Computed values

Within DFT (PBE), HfWS4 (P-4m2) is found to have an energy of formation of -0.74 eV per atom.